Simulation summary

crystal, space group, system, theory, remark, distance between the Al-N neighbours that the load stretches most (at 22.5% tensile strain) [Å], distance between the Al-N neighbours that the load stretches most (at 25% tensile strain) [Å], distance between the Al-N neighbours that the load stretches most (at 27.5% tensile strain) [Å], distance between the Al-N neighbours that the load stretches most (at 30% tensile strain) [Å], distance between the Al-N neighbours that the load stretches most (at 32.5% tensile strain) [Å], distance between the Al-N neighbours that the load stretches most (at 35% tensile strain) [Å]
AlN (aluminum nitride), No. 216, "in tension along [100], other stresses relaxed", r2SCAN, past the first instability in r2SCAN, 1.993, 2.010, 2.027, 2.046, 2.066, 2.087